DFT results

Task: estimate the transition-state theory on HSE06-D3(BJ)//r2SCAN+rVV10 result for the reaction O-H* + Ru(tmm)(CO)3 → O-Ru(CO)3(tmm·H)* (Ru(tmm)(CO)3 = tricarbonyl(trimethylenemethane)ruthenium) at a full inhibitor layer of butyltrihydroxysilane (bound by Si(nBu)(OH)3 + H* → SiC4H11O2* + H2O; 2.8 per nm²) on amorphous SiO2 with 4.1 OH per nm² (1.45 nm² cell, gas at 10 Pa) (remark: not checked against measurements; from a constrained structure, not a true saddle; one patch of a glass that a learned potential made; the product can fall back, so it assumes a further step that takes 1 s; the slab has a lower form; the true top may be higher; with estimated vibrations).
Answer: log10(net TOF / s⁻¹) at 150 °C, without competing reactions -13.7, log10(net TOF / s⁻¹) at 250 °C, without competing reactions -13.9 and log10(net TOF / s⁻¹) at 350 °C, without competing reactions -13.9

Task: estimate the transition-state theory on r2SCAN+rVV10 result for the reaction C4H11N* → C4H8 + H2N* + H* at a full inhibitor layer of butylamine (bound by BuNH2 → C4H11N*; 1.7 per nm²) on amorphous Si$_3$N$_4$ surface with 4.3 NH$_2$ nm⁻² and 4.3 NH nm⁻² (1.16 nm² cell) (remark: this method missed its lab check on layers' densities and losses; its edge-sharing tetrahedra may be unusually reactive; one patch of a glass that a learned potential made; other bonds change too; the initial surface has a lower form; the loss may only thin the layer; the slab has a lower form).
Answer: log10(net TOF / s⁻¹) at 150 °C, without competing reactions -5.4, log10(net TOF / s⁻¹) at 250 °C, without competing reactions -2.0, log10(net TOF / s⁻¹) at 350 °C, without competing reactions 0.3 and log10(net TOF / s⁻¹) at 450 °C, without competing reactions 2.0